Computed values

bare NiAl(110) surface versus an amorphous SiO₂ surface with 4.1 OH per nm², initial uptake of Mo(CO)6 with no inhibitor, partial pressure of the precursor: 10 Pa | transition-state theory on rev-vdW-DF2//r2SCAN+rVV10 (no better than guessing on published processes) (remark: this method missed its lab check on sticking probabilities; first steps on ideal surfaces, not a film's selectivity; one patch of a glass that a learned potential made; the slab has a lower form; this approach missed its lab check on selectivity) | log10(rate on NiAl(110) / rate on SiO₂) at 150 °C 10.1